[r²SCAN+rVV10] trigonal HgSbP (space group P3m1): average Bader volume per Hg atom = 26.1 Å³, average Bader volume per Sb atom = 24.0 Å³, average Bader volume per P atom = 21.7 Å³
[r²SCAN] monoclinic Cu₄Au₃Ga₂ (space group C2/m): average Bader volume per Cu atom = 11.8 Å³, average Bader volume per Au atom = 19.0 Å³, average Bader volume per Ga atom = 12.3 Å³
[r²SCAN+U] rhombohedral AcBiCr₂O₆ (space group R3): average Bader volume per Bi atom = 17.4 Å³, average Bader volume per Cr atom = 7.5 Å³, average Bader volume per Ac atom = 19.5 Å³, average Bader volume per O atom = 11.6 Å³
[r²SCAN] YPd4As2 (space group Cmmm): average Bader volume per Y atom = 15.7 Å³, average Bader volume per Pd atom = 18.0 Å³, average Bader volume per As atom = 17.6 Å³
[r²SCAN] Y5Mg4Au (space group P4/mmm): average Bader volume per Y atom = 21.9 Å³, average Bader volume per Mg atom = 30.1 Å³, average Bader volume per Au atom = 36.1 Å³
[r²SCAN] Mn2FeNiN (space group P4/mmm): average Bader volume per Mn atom = 11.0 Å³, average Bader volume per Fe atom = 11.3 Å³, average Bader volume per Ni atom = 15.6 Å³, average Bader volume per N atom = 9.0 Å³
[r²SCAN] hexagonal LaZn₃P₃ (space group P6₃/m): average Bader volume per La atom = 21.1 Å³, average Bader volume per Zn atom = 16.1 Å³, average Bader volume per P atom = 26.5 Å³
[r²SCAN+rVV10] cubic Tl₅GaCl₈ (space group F4̄3m): average Bader volume per Tl atom = 33.9 Å³, average Bader volume per Ga atom = 11.0 Å³, average Bader volume per Cl atom = 35.1 Å³
[r²SCAN] La3Ir3Zn2 (space group Cmcm): average Bader volume per La atom = 22.4 Å³, average Bader volume per Ir atom = 26.4 Å³, average Bader volume per Zn atom = 14.9 Å³
[r²SCAN] rhombohedral Ag₆MgF₈ (space group R3̄): average Bader volume per Ag atom = 17.1 Å³, average Bader volume per Mg atom = 4.4 Å³, average Bader volume per F atom = 12.0 Å³
[r²SCAN] tetragonal MnRh₂Ga₃ (space group P4/mmm): average Bader volume per Mn atom = 12.8 Å³, average Bader volume per Rh atom = 16.3 Å³, average Bader volume per Ga atom = 12.3 Å³
[r²SCAN] hexagonal SmMgPd (space group P6̄2m): average Bader volume per Sm atom = 21.2 Å³, average Bader volume per Mg atom = 8.6 Å³, average Bader volume per Pd atom = 37.3 Å³